{"compound": "InGaZnO4 in the amorphous phase", "system": "O atom (bonded to 1 In and 2 Ga; 2.82 Å from the defect) at an O vacancy holding one H (charge +1; as H on metal; the missing O was bonded to 3 In and 1 Zn; nearest metals Zn at 2.1 Å, In at 2.1 Å, In at 2.6 Å, In at 2.8 Å and Ga at 3.0 Å)", "method": "HSE06 on r2SCAN geometries", "remark": "such values missed their lab check; a learned potential made the glass; the structure isn't a minimum in HSE06", "¹⁷O NMR quadrupolar coupling parameter C_Q [MHz]": 5.63}